Calculated properties

Calculations on NiSbF [Pmn21] with r2SCAN yield a sizes of spin moments (with spin-orbit coupling, Ni) of 1.09 μB.